DFT results

Crystal, Symmetry, System, Method, Remark, Result, expt.
orthorhombic Ta2SiGe, #44, -, r2SCAN, -, density of electronic states g(E) within roughly 0.4 eV on either side of the Fermi level 0.386 states/eV per atom, -
tetragonal Au2ZnSnTe4, #121, "In substituting for Sn (InSn), 1 out of 4", PBEsol, -, ΔE_sub -0.48 eV, -
ScGaSb2, R-3m, "Zn substituting for Ga, 14.3% Zn", PBEsol, -, cell parameter a 3.867 Å; lattice parameter c 22.09 Å; average distance from the dopant site to its 6 nearest neighbors 2.804 Å; atomic volume change ΔΩ/Ω0 -0.447 %, -
hexagonal MgAu2Al, #194, "neutral Au-on-Al antisite defect (AuAl), 32-atom supercell, elemental reference states", PET-OMAD-S (machine-learned potential), -, formation enthalpy 0.89 eV, -
tetragonal Y2NiPtSb2, #115, -, RPBE, -, volume 23.3 Å³/atom, -
trigonal Ag3IBr2, #164, "neutral I vacancy defect (VI), supercell of 24 atoms", PBE, -, average displacement of first-nearest-neighbor atoms away from the defect site 0.132 Å; maximum atomic displacement in the host lattice 0.449 Å, -
orthorhombic HfNb2MnP2, #31, -, MACE-MPA-0 (machine-learned potential), -, E_f -0.76 eV atom⁻¹, -
WMoO6, Amm2, "sheet, 1 layer", rev-vdW-DF2, -, cleavage energy 0.29 J/m2, -
(100) monoclinic Ni2GeSi surface, #4, 14.0-Å-thick slab, revPBE, -, calculated bandgap 0.00 eV, -
orthorhombic KMgZn3AsO3, #38, -, LDA, doubtful: it includes the strain energy of another functional's geometry, ΔE_mix vs. P-6m2 KZn4AsO3 and P-6m2 KMg4AsO3 6.317 meV/atom, -
rhombohedral indium sulfide, #167, "neutral S vacancy defect (VS), 30-site supercell, μ_In at the In-rich limit", PBEsol, -, formation enthalpy 1.04 eV, -
(100) monoclinic Zr4PtZn surface, #12, 10.9-Å-thick slab, PBEsol, -, mean distance to the closest neighbouring atom 2.772 Å; separation of the film's two opposite outermost atomic planes 8.952 Å; shortest interatomic distance 2.661 Å, -
monoclinic HfNbS4, #10, "nanosheet, 2 layers thick", PBE, -, electron work function 5.45 eV, -
tetragonal GaAlP2, #115, "neutral Ga interstitial (Ga_i), 32-atom supercell, elemental reference states", PBEsol, doubtful: it includes the strain energy of another functional's geometry, formation enthalpy 3.38 eV, -
Fe2CoNi, P4/mmm, "(110) surface, 8.1 Å film", LDA, -, electron work function 5.15 eV, -
(100) orthorhombic TiSnO4 surface, #31, 7.7-Å-thick slab, PBEsol, -, surface energy γ 1.79 J/m2, -
BiSbSe2Te, -, "I substituting for Se (ISe) (next to 1 Bi and 2 Sb) in a sheet, 1 out of 8", RPBE+D3, doubtful, total spin moment per cell 0.303 μB; maximum local spin moment 0.022 μB, -
monoclinic La2LuScO6, #6, "neutral O vacancy defect (VO) (site 1 of 6), supercell of 30 atoms", HSEsol, -, calculated maximum gap around the Fermi energy 3.319 eV; calculated energy gap between occupied and unoccupied states 1.387 eV, -
tetragonal Ga4AlP5, #119, -, PBEsol, -, calculated direct band gap 1.445 eV, -
(110) δ-titanium hydride surface, #225, 9.3-Å-thick slab, PBEsol, -, electron work function 3.22 eV, -
(0001) rhombohedral nickel subsulfide surface, #155, 11.7-Å-thick slab, PBEsol, -, surface energy γ 1.55 J/m2, -
monoclinic TaNbC, #10, "neutral C vacancy defect (VC) (next to 4 Nb and 2 Ta), 24-atom supercell, elemental reference states", LDA, -, formation enthalpy 3.07 eV, -
(110) cubic NbNiSi surface, #216, 6.0-Å-thick slab, PBEsol, -, calculated bandgap 0.00 eV, -
hexagonal InGaSe2, #186, "nanosheet, 1-layer", PET-OMAD-S (machine-learned potential), doubtful: it includes the strain energy of another functional's geometry, E_f -0.48 eV atom⁻¹, -
monoclinic Sn2Ge2SSe3, #6, "nanosheet, 2 layers thick", rev-vdW-DF2, -, calculated bandgap 0.69 eV, -
monoclinic Hg4ZnTe5, #8, -, PBEsol, -, cell parameter a 7.878 Å; b-axis length 4.548 Å; lattice parameter c 18.75 Å, -
Mg, Fm-3m, "(311) surface, 5.4 Å film", PET-MAD-S 1.6 (machine-learned potential), -, surface energy γ 0.83 J/m2, Mg (P63/mmc): mean surface energy = 0.79 J/m²
tetragonal CoNiCuAl, #119, "neutral Ni vacancy defect (VNi), 32-atom supercell, elemental reference states", PET-OMat-S (machine-learned potential), -, formation enthalpy 1.26 eV, -
orthorhombic CoNi3B2, #42, -, MACE-MPA-0 (machine-learned potential), -, frequency of the lowest Γ-point optical mode (negative values denote imaginary frequencies) 125.3 cm^-1, -
L12 Pd3Fe, Pm-3m, "neutral Fe-on-Pd antisite, 32-atom cell, Fe-rich", SevenNet-l3i5 (machine-learned potential), -, formation enthalpy 0.42 eV, -
rock-salt LaAs, Fm-3m, "Sn substituting for As, 12.5% Sn", PBEsol, -, cell parameter a 6.151 Å; average distance from the dopant site to its 6 nearest neighbors 3.148 Å; atomic volume change ΔΩ/Ω0 2.043 %, -
YSc2AlN4, P2/m, -, PBEsol, doubtful: the gap is so narrow that the bands may be inverted, orientationally averaged effective hole mass (harmonic average) 0.310 m_e, -